Relaxed structures from a DFT study of Sc on Al's site in YAl3N4 (Cm)

They can include metastable forms and reference structures, such as a clean host or a free molecule. Learned potentials proposed many of the starting structures, and made any amorphous part.

A periodic cell (Al26N36ScY9), relaxed in r2SCAN with forces of up to 0.29 eV/Å left:
72
Lattice="0 -9.8123 0 9.1326 0 5.0285 -8.6343 -4.9061 5.0669" pbc="T T T"
N 0.155 -4.907 1.329
N 0.153 -8.174 1.352
N 0.153 -1.64 1.356
Al 1.882 -8.144 2.059
Al 1.863 -4.906 2.061
Al 1.884 -1.666 2.06
Al -1.37 -8.164 2.416
Al -1.328 -4.908 2.442
Al -1.37 -1.646 2.419
N -1.333 -9.81 3.373
N 4.729 -8.179 3.4
N -1.211 -6.545 3.424
N 4.71 -4.907 3.43
N -1.211 -3.27 3.422
N 4.73 -1.631 3.399
N -4.666 -9.813 3.941
N 1.388 -8.051 3.916
N 1.286 -4.906 3.929
N 1.388 -1.757 3.916
N -4.615 -6.538 3.971
N 7.195 -6.549 3.968
N -4.614 -3.273 3.971
N 7.196 -3.262 3.97
Al 6.328 -8.184 4.444
Al 0.411 -6.512 4.448
Al 0.412 -3.299 4.446
Al 6.328 -1.628 4.446
Al -5.519 -11.458 4.473
Sc 0.429 -9.81 4.521
Al -5.518 -8.168 4.473
Al -5.509 -4.907 4.476
Al 6.319 -4.906 4.469
Y -2.772 -9.811 5.042
Y 3.195 -4.909 5.03
Y 3.283 -1.664 5.049
Y 3.281 -8.144 5.051
Y -2.684 -6.55 5.054
Y -8.607 -4.909 5.073
Y -2.682 -3.27 5.055
N -2.551 -11.436 6.394
N 3.319 -9.812 6.37
N -2.551 -8.191 6.396
N 3.362 -6.521 6.394
N -2.55 -4.908 6.391
N 3.361 -3.296 6.394
N -5.791 -11.434 6.496
N -5.79 -8.191 6.496
N 5.993 -8.171 6.468
N 0.104 -6.544 6.51
N -5.812 -4.904 6.512
N 6.033 -4.907 6.502
N 0.106 -3.269 6.508
N 5.993 -1.642 6.471
N 0.087 -9.813 6.707
Al 5.047 -9.812 7.116
Al 5.063 -6.529 7.13
Al -0.851 -4.905 7.14
Al 5.063 -3.286 7.13
Al -0.87 -11.449 7.182
Al -0.87 -8.177 7.184
Al -4.034 -11.444 7.501
Al 1.884 -9.813 7.541
Al -4.034 -8.179 7.502
Al 1.876 -6.539 7.493
Al -4.041 -4.905 7.489
Al 1.876 -3.276 7.493
N 2.009 -11.469 8.493
N 2.01 -8.158 8.493
N 2.005 -4.908 8.483
N -1.407 -4.907 9.014
Y 0.505 -11.453 10.089
Y 0.506 -8.172 10.087

A periodic cell (Al26N36ScY9, charge +2), relaxed in r2SCAN with forces of up to 0.25 eV/Å left:
72
Lattice="0 -9.8123 0 9.1326 0 5.0285 -8.6343 -4.9061 5.0669" pbc="T T T"
N 0.126 -4.951 1.31
N 0.115 -1.748 1.254
N 0.123 -8.213 1.387
Al 1.823 -1.622 1.92
Al 1.886 -8.108 2.088
Al 1.833 -4.868 2.069
Al -1.436 -7.89 2.205
Al -1.373 -4.957 2.4
Al -1.308 -1.905 2.402
N 4.773 -8.141 3.302
N -1.191 -6.572 3.445
N 4.695 -4.909 3.445
N 4.657 -1.632 3.448
N -1.307 -3.45 3.457
N -0.513 -10.668 3.825
N 0.868 -11.325 3.896
N -4.551 -9.8 3.941
N 1.532 -7.878 3.946
N -4.608 -6.501 4.007
N 7.219 -6.541 3.994
N 1.28 -4.785 3.95
N -4.629 -3.27 3.969
N 7.108 -3.229 3.994
Al 6.356 -8.175 4.344
Al -5.46 -11.431 4.5
Al -5.453 -8.156 4.515
Al 0.454 -6.43 4.46
Al -5.525 -4.881 4.475
Al 6.29 -4.913 4.485
Al 0.243 -3.331 4.528
Al 6.269 -1.612 4.496
Y -2.469 -9.853 4.849
Y 2.993 -1.711 4.876
Sc 0.695 -9.477 4.964
Y 3.458 -8.086 5.031
Y 3.203 -4.904 5.046
Y 9.123 -0.036 5.025
Y -2.747 -13.076 5.112
Y -2.683 -6.542 5.07
N 3.207 -9.864 6.23
N -2.567 -11.321 6.348
N -2.575 -8.276 6.322
N 3.365 -3.203 6.333
N 3.359 -6.505 6.418
N -2.561 -4.931 6.416
N 0.072 -13.046 6.532
N -5.82 -11.399 6.478
N -5.812 -8.152 6.545
N 5.952 -8.181 6.488
N 0.09 -6.556 6.517
N -5.853 -4.886 6.518
N 6.001 -4.913 6.498
N 6.056 -11.426 6.575
N 0.092 -9.751 6.942
Al 4.977 -9.866 7.096
Al 5.046 -3.259 7.142
Al -0.9 -11.4 7.204
Al -0.959 -8.15 7.241
Al 5.017 -6.472 7.183
Al -0.864 -4.911 7.156
Al -4.058 -11.374 7.446
Al -4.031 -8.206 7.495
Al 1.887 -6.543 7.508
Al -4.063 -4.915 7.493
Al 1.911 -3.244 7.496
Al 1.943 -9.8 7.61
N 2.097 -11.445 8.495
N 2.106 -8.153 8.516
N 1.988 -4.881 8.475
N -1.433 -4.914 9.021
Y 0.585 -11.486 10.042
Y 0.482 -8.27 9.977

A periodic cell (Al26N36ScY9, charge -2, atomic moments summing to 1.1 μB), relaxed in r2SCAN with forces of up to 0.19 eV/Å left:
72
Lattice="0 -9.8123 0 9.1326 0 5.0285 -8.6343 -4.9061 5.0669" pbc="T T T"
Y 0.019 -9.812 0.022
N 0.172 -8.133 1.306
N 0.147 -4.907 1.268
N 0.175 -1.678 1.309
Al 1.881 -8.133 2.057
Al 1.823 -4.905 2.058
Al 1.883 -1.677 2.058
Al -1.385 -8.144 2.345
Al -1.385 -1.667 2.347
Al -1.34 -4.906 2.386
N -1.411 -9.811 3.135
N -1.232 -6.524 3.337
N -1.232 -3.288 3.335
N 4.695 -8.197 3.41
N 4.697 -1.618 3.409
N 4.638 -4.907 3.493
N 1.416 -8.042 3.894
N 1.211 -4.903 3.917
N 1.419 -1.765 3.897
N -4.578 -9.813 3.98
N -4.557 -6.537 3.99
N 7.161 -6.548 3.965
N -4.556 -3.276 3.99
N 7.162 -3.264 3.966
Al 6.299 -8.173 4.44
Al 0.37 -6.572 4.415
Al 0.371 -3.237 4.413
Al 6.3 -1.639 4.439
Al -5.446 -11.448 4.51
Sc 0.316 -9.813 4.499
Al -5.448 -8.178 4.51
Al -5.459 -4.906 4.505
Al 6.28 -4.906 4.472
Y 3.102 -4.907 5.047
Y -2.603 -13.031 5.069
Y -2.602 -9.812 5.057
Y 3.268 -8.166 5.074
Y -2.604 -6.598 5.069
Y 3.273 -1.649 5.075
N 3.378 -9.813 6.42
N 5.971 -8.138 6.429
N 3.359 -6.514 6.413
N -2.545 -4.908 6.38
N 3.358 -3.302 6.413
N 5.971 -1.675 6.428
N -5.808 -11.424 6.513
N -2.634 -11.424 6.471
N -5.807 -8.2 6.511
N -2.632 -8.204 6.473
N -5.811 -4.906 6.505
N 6.02 -4.907 6.484
N 0.113 -6.526 6.569
N 0.111 -3.288 6.571
N 0.146 -9.814 6.874
Al -0.886 -11.422 7.135
Al -0.885 -8.205 7.135
Al 5.07 -6.518 7.129
Al 5.071 -3.296 7.13
Al 5.128 -9.812 7.151
Al -0.854 -4.906 7.166
Al -4.096 -11.434 7.536
Al -4.096 -8.193 7.536
Al 1.894 -6.536 7.531
Al -4.047 -4.907 7.478
Al 1.893 -3.279 7.53
Al 1.934 -9.814 7.579
N 2.099 -11.477 8.518
N 2.097 -8.151 8.519
N 2.044 -4.907 8.527
N -1.429 -4.906 9.028
Y 0.504 -11.441 10.011
Y 0.504 -8.182 10.014

A periodic cell (Al26N36ScY9, charge -1, atomic moments summing to 0.5 μB), relaxed in r2SCAN with forces of up to 0.15 eV/Å left:
72
Lattice="0 -9.8123 0 9.1326 0 5.0285 -8.6343 -4.9061 5.0669" pbc="T T T"
Y 0.025 -9.807 0.016
N 0.149 -8.141 1.32
N 0.152 -4.922 1.301
N 0.176 -1.647 1.344
Al 1.855 -8.14 2.072
Al 1.843 -4.907 2.065
Al 1.906 -1.672 2.053
Al -1.378 -8.146 2.382
Al -1.335 -4.923 2.413
Al -1.376 -1.647 2.386
N -1.361 -9.786 3.254
N -1.221 -3.292 3.343
N 4.689 -8.196 3.431
N -1.225 -6.543 3.413
N 4.74 -1.632 3.373
N 4.674 -4.89 3.461
N 1.35 -8.067 3.919
N 1.245 -4.894 3.927
N 1.452 -1.784 3.898
N -4.616 -9.818 3.965
N -4.604 -6.535 3.969
N 7.173 -6.547 3.955
N -4.567 -3.271 3.99
N 7.185 -3.261 3.974
Al 6.304 -8.172 4.446
Al 0.399 -6.523 4.435
Al 0.38 -3.249 4.432
Al 6.325 -1.627 4.438
Al -5.481 -11.458 4.499
Sc 0.37 -9.924 4.514
Al -5.483 -8.177 4.489
Al -5.484 -4.896 4.491
Al 6.298 -4.91 4.47
Y -2.678 -9.858 5.043
Y 3.15 -4.894 5.039
Y -2.606 -13.032 5.066
Y 3.229 -8.168 5.061
Y -2.68 -6.545 5.056
Y 3.323 -1.656 5.054
N 3.348 -9.818 6.398
N -2.54 -8.206 6.389
N 3.35 -6.516 6.395
N -2.547 -4.888 6.388
N 3.37 -3.292 6.412
N 5.982 -1.65 6.443
N -5.818 -11.434 6.52
N -2.643 -11.437 6.477
N -5.786 -8.199 6.49
N 5.982 -8.147 6.454
N 0.104 -6.542 6.531
N -5.813 -4.9 6.508
N 6.026 -4.917 6.489
N 0.111 -3.287 6.546
N 0.116 -9.791 6.776
Al -0.892 -11.426 7.122
Al 5.085 -9.805 7.134
Al 5.055 -6.524 7.119
Al 5.079 -3.292 7.139
Al -0.864 -8.183 7.193
Al -0.852 -4.902 7.154
Al -4.101 -11.444 7.541
Al -4.032 -8.193 7.492
Al 1.885 -6.536 7.516
Al -4.046 -4.894 7.483
Al 1.884 -3.274 7.508
Al 1.904 -9.812 7.557
N 2.062 -11.47 8.501
N 2.048 -8.156 8.51
N 2.025 -4.904 8.504
N -1.417 -4.9 9.022
Y 0.5 -11.444 10.03
Y 0.51 -8.176 10.076

A periodic cell (Al26N36ScY9, charge +1, atomic moments summing to 0.6 μB), relaxed in r2SCAN with forces of up to 0.29 eV/Å left:
72
Lattice="0 -9.8123 0 9.1326 0 5.0285 -8.6343 -4.9061 5.0669" pbc="T T T"
Y -0.015 -0.017 0.014
N 0.125 -1.75 1.229
N 0.141 -4.919 1.287
N 0.121 -8.225 1.436
Al 1.82 -1.632 1.937
Al 1.892 -8.106 2.088
Al 1.842 -4.86 2.056
Al -1.404 -7.98 2.402
Al -1.372 -4.925 2.371
Al -1.299 -1.907 2.383
N 4.765 -8.161 3.326
N -1.167 -6.453 3.415
N 4.692 -4.924 3.438
N -1.303 -3.441 3.443
N 4.637 -1.641 3.467
N -0.497 -10.729 3.789
N 0.896 -11.362 3.889
N -4.564 -9.804 3.944
N 1.548 -7.839 3.934
N 1.307 -4.763 3.935
N -4.587 -6.499 4.003
N 7.217 -6.542 3.994
N -4.633 -3.265 3.966
N 7.103 -3.23 3.985
Al 6.349 -8.175 4.388
Al 0.456 -6.391 4.428
Al -5.476 -11.428 4.496
Al -5.447 -8.154 4.506
Al -5.516 -4.888 4.481
Al 6.287 -4.914 4.476
Al 0.257 -3.32 4.509
Al 6.259 -1.615 4.502
Sc 0.544 -9.405 4.85
Y -2.51 -9.87 4.861
Y 2.971 -1.669 4.914
Y -2.638 -6.588 5.041
Y 3.214 -4.882 5.048
Y -2.739 -13.108 5.102
Y -8.579 -11.505 5.065
Y 3.438 -8.089 5.052
N 3.265 -9.856 6.28
N -2.602 -8.294 6.344
N 3.353 -3.189 6.346
N -2.557 -11.377 6.36
N 3.366 -6.484 6.423
N -2.569 -4.97 6.408
N -5.815 -11.402 6.473
N -5.809 -8.15 6.533
N 5.971 -8.163 6.485
N 0.09 -6.555 6.511
N -5.849 -4.89 6.523
N 5.994 -4.892 6.477
N 0.074 -3.251 6.53
N 6.066 -11.422 6.575
N 0.092 -9.76 6.906
Al 5.007 -9.837 7.099
Al 5.043 -3.244 7.136
Al -0.892 -11.414 7.202
Al -0.968 -8.166 7.226
Al 5.043 -6.477 7.168
Al -0.874 -4.919 7.158
Al -4.049 -11.399 7.45
Al -4.047 -8.207 7.502
Al 1.887 -6.533 7.506
Al -4.061 -4.93 7.498
Al 1.899 -3.247 7.507
Al 1.931 -9.803 7.589
N 2.059 -11.445 8.512
N 2.115 -8.149 8.497
N 1.99 -4.883 8.489
N -1.438 -4.918 9.024
Y 0.488 -8.261 9.946

A periodic cell (Al26N36ScY9), relaxed in r2SCAN with forces of up to 0.29 eV/Å left:
72
Lattice="0 -9.8123 0 9.1326 0 5.0285 -8.6343 -4.9061 5.0669" pbc="T T T"
N 0.116 -8.177 1.325
N 0.161 -4.909 1.348
N 0.115 -1.644 1.325
Al 1.818 -8.178 2.065
Al 1.86 -4.909 2.085
Al 1.817 -1.641 2.065
Al -1.326 -4.911 2.442
Al -1.341 -8.179 2.451
Al -1.339 -1.639 2.453
N -1.219 -9.814 3.439
N -1.193 -6.545 3.424
N 4.736 -4.909 3.421
N -1.193 -3.276 3.422
N 4.715 -8.024 3.542
N 4.715 -1.793 3.545
N 1.275 -8.182 3.935
N 1.277 -1.635 3.935
N -4.625 -9.814 3.976
N -4.646 -6.535 3.969
N 1.307 -4.908 3.957
N -4.646 -3.284 3.969
Al 6.347 -4.908 4.447
Al -5.516 -11.451 4.479
Al 0.395 -9.816 4.455
Al -5.519 -8.179 4.478
Al 6.335 -8.135 4.499
Al 0.41 -6.54 4.46
Al -5.559 -4.909 4.474
Al 0.409 -3.278 4.459
Al 6.334 -1.682 4.502
Y -2.696 -6.567 5.004
Y 3.243 -4.907 5.03
Y -2.695 -3.249 5.003
Y 9.101 -0.006 5.015
Y -8.602 -11.44 5.06
Y -2.698 -9.813 5.064
Y -8.6 -8.19 5.059
Y 3.176 -8.156 5.077
Y 3.175 -1.667 5.075
N -2.445 -4.909 6.282
N -2.556 -11.461 6.398
N 3.371 -9.819 6.386
N -2.559 -8.166 6.399
N 3.362 -6.525 6.397
N 3.361 -3.298 6.399
N -5.818 -11.452 6.519
N 0.11 -9.814 6.501
N -5.818 -8.178 6.518
N 6.031 -8.176 6.519
N 0.131 -6.554 6.506
N -5.94 -4.91 6.451
N 6.031 -4.91 6.495
N 0.135 -3.261 6.505
N 6.032 -1.645 6.523
Al -0.847 -11.455 7.137
Al 5.069 -9.816 7.134
Al -0.849 -8.174 7.136
Al 5.062 -6.54 7.13
Al -0.803 -4.906 7.113
Al 5.062 -3.281 7.13
Al -4.042 -11.416 7.509
Al 1.883 -9.815 7.49
Al -4.043 -8.214 7.511
Al 1.879 -6.543 7.493
Al 1.88 -3.276 7.497
Sc -3.993 -4.91 7.558
N 2.014 -11.447 8.47
N 2.011 -8.183 8.469
N 1.963 -4.911 8.469
N -1.388 -11.438 9.01
N -1.388 -8.189 9.01
N -1.493 -4.909 8.977

A periodic cell (Al26N36ScY9, charge +2), relaxed in r2SCAN with forces of up to 0.37 eV/Å left:
72
Lattice="0 -9.8123 0 9.1326 0 5.0285 -8.6343 -4.9061 5.0669" pbc="T T T"
Y -0.167 -9.814 0.113
N 0.173 -8.174 1.371
N 0.163 -4.907 1.391
N 0.175 -1.64 1.372
Al 1.877 -8.117 2.095
Al 1.873 -4.906 2.107
Al 1.878 -1.693 2.095
Al -1.3 -8.146 2.525
Al -1.343 -4.906 2.466
Al -1.3 -1.665 2.523
Sc 4.999 -9.81 2.878
N 4.805 -4.906 3.363
N -1.219 -9.812 3.45
N -1.271 -6.508 3.518
N -1.27 -3.3 3.515
N 4.729 -7.944 3.645
N 4.731 -1.866 3.642
N 1.258 -8.163 3.932
N -4.659 -6.591 3.871
N -4.657 -3.221 3.873
N 1.26 -1.647 3.931
N -4.546 -9.812 3.974
N 1.315 -4.905 3.973
Al -5.477 -11.41 4.45
Al 0.4 -9.812 4.442
Al -5.478 -8.215 4.449
Al -5.475 -4.907 4.408
Al 6.393 -4.905 4.425
Al 0.394 -6.526 4.467
Al 0.396 -3.286 4.464
Al 6.352 -7.996 4.557
Al 6.353 -1.815 4.557
Y 3.299 -4.91 4.987
Y 3.138 -11.479 5.096
Y -8.546 -11.432 5.087
Y -2.647 -9.816 5.113
Y -8.546 -8.194 5.088
Y 3.136 -8.152 5.097
Y -2.846 -6.43 5.1
Y -2.839 -3.39 5.099
N -4.324 -4.907 6.044
N -2.547 -11.575 6.378
N 3.424 -9.816 6.393
N -2.547 -8.058 6.377
N 3.39 -6.503 6.384
N 3.393 -3.315 6.385
N -5.787 -11.439 6.514
N 0.106 -9.813 6.477
N -5.787 -8.185 6.512
N 6.12 -8.172 6.501
N 0.171 -6.559 6.494
N -5.816 -4.904 6.477
N 6.06 -4.906 6.461
N 0.173 -3.255 6.493
N 6.121 -1.641 6.502
Al -0.817 -11.467 7.124
Al 5.135 -9.812 7.128
Al -0.818 -8.16 7.123
Al 5.11 -6.548 7.083
Al 5.111 -3.264 7.084
Al -0.182 -4.907 7.342
Al -4.035 -11.42 7.503
Al 1.902 -9.814 7.478
Al -4.035 -8.205 7.503
Al 1.968 -6.595 7.515
Al 1.97 -3.219 7.514
N 1.765 -4.907 8.445
N 2.037 -11.417 8.469
N 2.037 -8.21 8.468
N -1.547 -4.905 8.768
N -1.317 -11.417 8.994
N -1.316 -8.205 8.993

A periodic cell (Al26N36ScY9, charge -2), relaxed in r2SCAN with forces of up to 0.31 eV/Å left:
72
Lattice="0 -9.8123 0 9.1326 0 5.0285 -8.6343 -4.9061 5.0669" pbc="T T T"
Y 0.03 -6.53 0.022
Y 0.03 -3.281 0.027
N 0.103 -8.178 1.34
N 0.105 -1.632 1.344
N 0.148 -4.908 1.385
Al 1.815 -8.203 2.082
Al 1.853 -4.907 2.109
Al 1.815 -1.602 2.09
Al -1.349 -8.171 2.468
Al -1.353 -4.91 2.462
Al -1.349 -1.641 2.471
Sc 4.545 -9.823 2.62
N -1.214 -9.811 3.436
N -1.214 -6.539 3.443
N 4.748 -4.913 3.396
N -1.218 -3.283 3.442
N 4.749 -7.928 3.524
N 4.744 -1.907 3.539
N 1.229 -8.157 3.942
N 1.22 -1.652 3.949
N -4.629 -9.813 3.994
N 7.147 -9.814 3.951
N -4.642 -6.543 3.967
N 1.308 -4.906 3.981
N -4.641 -3.271 3.971
Al -5.558 -4.905 4.449
Al 6.344 -4.91 4.439
Al -5.521 -11.45 4.485
Al 0.396 -9.811 4.457
Al -5.523 -8.178 4.486
Al 6.311 -8.132 4.507
Al 0.398 -6.528 4.484
Al 0.394 -3.287 4.486
Al 6.308 -1.685 4.512
Y 3.164 -11.403 5.014
Y -2.69 -9.811 5.038
Y 3.173 -8.219 5.008
Y -2.709 -6.54 5.047
Y 3.28 -4.903 5.038
Y -2.707 -3.272 5.048
N -2.478 -4.906 6.343
N -2.547 -11.44 6.387
N -2.549 -8.182 6.388
N 3.359 -6.535 6.391
N -5.981 -4.901 6.373
N 3.364 -3.278 6.396
N -5.835 -11.444 6.519
N 0.103 -9.811 6.52
N 3.321 -9.811 6.471
N -5.836 -8.18 6.518
N 6.035 -8.168 6.54
N 0.112 -6.557 6.525
N 6.024 -4.911 6.483
N 0.115 -3.258 6.528
N 6.035 -1.64 6.539
Al -0.853 -11.449 7.15
Al 5.035 -9.812 7.121
Al 5.044 -6.549 7.124
Al -0.83 -4.907 7.144
Al 5.048 -3.264 7.128
Al -0.854 -8.176 7.152
Al -4.039 -11.396 7.492
Al 1.856 -9.811 7.525
Al -4.04 -8.238 7.495
Al 1.879 -6.55 7.48
Al 1.882 -3.267 7.482
N 1.97 -4.911 8.44
N 1.996 -11.459 8.499
N 1.992 -8.168 8.502
N -1.37 -11.432 9.022
N -1.37 -8.197 9.025
Y 0.503 -4.906 10.083

A periodic cell (Al26N36ScY9, charge -2, atomic moments summing to 1.2 μB), relaxed in r2SCAN with forces of up to 0.15 eV/Å left:
72
Lattice="0 -9.8123 0 9.1326 0 5.0285 -8.6343 -4.9061 5.0669" pbc="T T T"
Y 0.029 -6.537 0.018
Y 0.028 -3.288 0.016
N 0.11 -8.178 1.343
N 0.107 -1.647 1.341
N 0.141 -4.911 1.382
Al 1.831 -8.215 2.08
Al 1.851 -4.91 2.093
Al 1.828 -1.608 2.077
Al -1.341 -8.175 2.47
Al -1.351 -4.912 2.468
Al -1.342 -1.651 2.47
Sc 4.639 -9.817 2.676
N -1.189 -9.819 3.432
N -1.204 -6.539 3.449
N 4.755 -4.91 3.375
N 4.766 -7.895 3.504
N -1.206 -3.286 3.451
N 4.763 -1.925 3.508
N 1.256 -8.162 3.945
N 1.256 -1.653 3.942
N -4.63 -9.814 3.981
N -4.66 -6.536 3.953
N 1.315 -4.908 3.971
N -4.659 -3.281 3.955
Al 6.352 -4.907 4.416
Al -5.523 -11.449 4.475
Al 0.421 -9.814 4.455
Al -5.524 -8.18 4.474
Al 6.31 -8.147 4.504
Al 0.411 -6.54 4.48
Al -5.578 -4.91 4.458
Al 0.412 -3.276 4.479
Al 6.31 -1.669 4.505
Y 3.233 -11.386 5.012
Y -2.685 -9.812 5.015
Y 3.234 -8.242 5.008
Y -2.721 -6.536 5.032
Y 3.284 -4.907 5.012
Y -2.722 -3.276 5.037
Y -8.622 -4.912 5.062
N -2.441 -4.908 6.334
N -2.534 -11.438 6.362
N -2.533 -8.185 6.363
N 3.361 -6.546 6.366
N -6.003 -4.913 6.366
N 3.359 -3.27 6.367
N -5.833 -11.444 6.502
N 0.107 -9.814 6.515
N 3.311 -9.813 6.48
N -5.833 -8.19 6.502
N 6.038 -8.165 6.547
N 0.134 -6.559 6.509
N 6.022 -4.909 6.482
N 0.134 -3.255 6.509
N 6.037 -1.654 6.546
Al -0.845 -11.451 7.136
Al 5.04 -9.814 7.093
Al -0.845 -8.174 7.136
Al 5.045 -6.548 7.12
Al -0.797 -4.907 7.128
Al 5.045 -3.27 7.12
Al -4.032 -11.385 7.464
Al 1.843 -9.816 7.52
Al -4.032 -8.246 7.465
Al 1.889 -6.553 7.467
Al 1.887 -3.266 7.467
N 1.959 -4.909 8.426
N 1.994 -11.465 8.494
N 1.994 -8.168 8.492
N -1.365 -11.432 9.009
N -1.366 -8.192 9.008
N -1.463 -4.907 8.988

A periodic cell (Al26N36ScY9, charge -1, atomic moments summing to 0.6 μB), relaxed in r2SCAN with forces of up to 0.24 eV/Å left:
72
Lattice="0 -9.8123 0 9.1326 0 5.0285 -8.6343 -4.9061 5.0669" pbc="T T T"
N 0.105 -8.175 1.324
N 0.104 -1.645 1.325
N 0.156 -4.91 1.37
Al 1.81 -8.191 2.066
Al 1.86 -4.909 2.097
Al 1.809 -1.626 2.066
Al -1.343 -4.91 2.449
Al -1.341 -8.173 2.459
Al -1.341 -1.646 2.461
Sc 4.562 -9.817 2.573
N -1.211 -9.815 3.43
N -1.206 -6.536 3.433
N 4.751 -4.911 3.399
N -1.208 -3.285 3.436
N 4.758 -7.958 3.537
N 4.757 -1.866 3.542
N 1.242 -8.163 3.93
N 1.239 -1.652 3.931
N -4.62 -9.814 3.987
N -4.643 -6.537 3.963
N 1.311 -4.908 3.969
N -4.646 -3.279 3.963
Al 0.4 -9.814 4.447
Al 6.352 -4.909 4.437
Al -5.514 -11.451 4.477
Al -5.513 -8.178 4.477
Al 6.339 -8.122 4.502
Al 0.403 -6.533 4.467
Al -5.562 -4.908 4.458
Al 0.402 -3.285 4.469
Al 6.338 -1.696 4.504
Y 3.176 -11.426 5.017
Y -2.685 -9.814 5.046
Y 3.179 -8.204 5.016
Y -2.704 -6.551 5.03
Y 3.272 -4.909 5.027
Y -2.707 -3.268 5.031
Y -8.592 -11.435 5.069
Y -8.591 -8.197 5.069
N -2.468 -4.909 6.318
N -2.541 -11.45 6.386
N 3.366 -9.815 6.428
N -2.542 -8.18 6.389
N 3.361 -6.538 6.383
N -5.981 -4.909 6.396
N 3.361 -3.28 6.383
N -5.822 -11.452 6.516
N 0.122 -9.814 6.502
N -5.821 -8.18 6.516
N 6.042 -8.173 6.528
N 0.123 -6.554 6.511
N 6.027 -4.909 6.483
N 0.124 -3.262 6.512
N 6.041 -1.644 6.53
Al -0.839 -11.449 7.137
Al 5.063 -9.815 7.13
Al -0.839 -8.179 7.138
Al 5.051 -6.549 7.12
Al -0.822 -4.909 7.128
Al 5.05 -3.268 7.12
Al -4.027 -11.407 7.5
Al 1.889 -9.814 7.498
Al -4.028 -8.227 7.502
Al 1.885 -6.547 7.477
Al 1.885 -3.272 7.478
N 1.967 -4.91 8.447
N 2.012 -11.453 8.479
N 2.012 -8.177 8.479
N -1.363 -11.428 9.01
N -1.363 -8.2 9.011
N -1.484 -4.909 9.002
Y 0.492 -4.91 10.081

A periodic cell (Al26N36ScY9, charge +1, atomic moments summing to 0.6 μB), relaxed in r2SCAN with forces of up to 0.17 eV/Å left:
72
Lattice="0 -9.8123 0 9.1326 0 5.0285 -8.6343 -4.9061 5.0669" pbc="T T T"
Y -0.034 -9.813 0.025
N 0.135 -8.18 1.357
N 0.166 -4.907 1.399
N 0.136 -1.633 1.357
Al 1.842 -8.135 2.089
Al 1.877 -4.905 2.113
Al 1.843 -1.674 2.087
Al -1.321 -8.158 2.515
Al -1.342 -4.906 2.474
Al -1.321 -1.653 2.514
N 4.802 -4.906 3.368
N -1.227 -9.812 3.465
N -1.266 -6.518 3.514
N -1.266 -3.292 3.511
N 4.769 -7.967 3.633
N 4.771 -1.841 3.628
N 1.255 -8.166 3.938
N -4.626 -6.598 3.872
N -4.626 -3.214 3.871
N 1.256 -1.644 3.936
N -4.562 -9.812 3.979
N 1.314 -4.906 3.978
Al -5.471 -11.427 4.444
Al -5.472 -8.198 4.444
Al -5.455 -4.906 4.402
Al 6.392 -4.906 4.438
Al 0.39 -9.812 4.453
Al 0.391 -6.529 4.471
Al 0.393 -3.284 4.469
Al 6.377 -8.031 4.581
Al 6.378 -1.779 4.578
Y 3.296 -4.91 4.992
Y 3.16 -11.467 5.068
Y -8.543 -11.428 5.089
Y -2.661 -9.816 5.116
Y -8.543 -8.198 5.09
Y 3.159 -8.163 5.071
Y -2.821 -6.415 5.126
Y -2.816 -3.402 5.123
N -4.412 -4.902 6.061
N -2.536 -11.563 6.391
N 3.413 -9.816 6.391
N -2.536 -8.07 6.389
N 3.391 -6.52 6.366
N -5.936 -4.903 6.45
N 3.393 -3.297 6.365
N -5.796 -11.45 6.525
N 0.111 -9.814 6.491
N -5.794 -8.173 6.523
N 6.097 -8.175 6.517
N 0.179 -6.563 6.511
N 6.057 -4.906 6.467
N 0.181 -3.254 6.509
N 6.099 -1.638 6.516
Al -0.812 -11.467 7.139
Al 5.118 -9.813 7.134
Al -0.814 -8.163 7.139
Al 5.103 -6.556 7.093
Al 5.104 -3.257 7.092
Al -0.499 -4.908 7.169
Al -4.027 -11.433 7.511
Al 1.905 -9.815 7.486
Al -4.026 -8.193 7.511
Al 1.963 -6.559 7.511
Al 1.965 -3.256 7.511
Sc -3.526 -4.901 7.855
N 2.038 -11.432 8.469
N 2.038 -8.197 8.468
N 1.955 -4.908 8.471
N -1.497 -4.905 8.869
N -1.318 -11.42 9.012
N -1.318 -8.203 9.012

A periodic cell (Al26N36ScY9), relaxed in r2SCAN with forces of up to 0.18 eV/Å left:
72
Lattice="0 -9.8123 0 9.1326 0 5.0285 -8.6343 -4.9061 5.0669" pbc="T T T"
Y 0.025 -9.822 0.066
N 0.152 -4.908 1.341
N 0.149 -8.15 1.355
N 0.148 -1.67 1.356
Al 1.862 -8.17 2.077
Al 1.859 -4.907 2.081
Al 1.861 -1.644 2.076
Al -1.338 -8.17 2.456
Al -1.322 -4.908 2.459
Al -1.339 -1.645 2.456
N -1.207 -9.814 3.428
N 4.709 -8.177 3.438
N -1.214 -6.543 3.448
N 4.716 -4.907 3.428
N -1.213 -3.272 3.447
N 4.709 -1.636 3.438
N 1.306 -8.193 3.923
N 1.284 -4.907 3.948
N 1.306 -1.621 3.922
N -4.622 -9.811 3.978
N -4.662 -6.532 3.966
N -4.662 -3.283 3.967
N 7.171 -9.813 4.123
Al 0.413 -9.813 4.444
Al 0.415 -6.574 4.445
Al 0.416 -3.242 4.444
Al -5.516 -11.442 4.49
Al -5.52 -8.183 4.49
Al 6.307 -8.167 4.508
Al -5.556 -4.908 4.464
Al 6.326 -4.907 4.456
Al 6.309 -1.647 4.507
Y 3.206 -8.179 5.042
Y -2.727 -6.544 5.042
Y 3.212 -4.909 5.033
Y -2.726 -3.268 5.041
Y 3.204 -1.637 5.043
Y -2.692 -9.812 5.052
N 0.208 -12.927 6.433
N -2.558 -11.452 6.394
N 3.365 -9.814 6.387
N -2.56 -8.171 6.393
N 0.205 -6.699 6.434
N 3.381 -6.54 6.376
N -2.598 -4.907 6.393
N 3.383 -3.278 6.376
N -5.804 -11.447 6.524
N 0.114 -9.813 6.501
N -5.805 -8.179 6.524
N 6.019 -8.161 6.534
N -5.839 -4.907 6.502
N 6.04 -4.907 6.506
N 6.018 -1.653 6.533
Al -0.842 -11.42 7.119
Al 5.064 -9.814 7.138
Al -0.845 -8.206 7.117
Al 5.068 -6.534 7.132
Al 5.068 -3.28 7.133
Sc -0.727 -4.905 7.195
Al -4.035 -11.449 7.513
Al 1.882 -9.815 7.492
Al -4.036 -8.177 7.513
Al 1.904 -6.586 7.476
Al -4.064 -4.907 7.52
Al 1.907 -3.229 7.477
N 1.922 -4.908 8.43
N 2.015 -11.436 8.49
N 2.013 -8.193 8.488
N -1.427 -11.451 9.003
N -1.429 -8.174 9.002
Y 0.501 -11.444 10.084
Y 0.5 -8.182 10.083
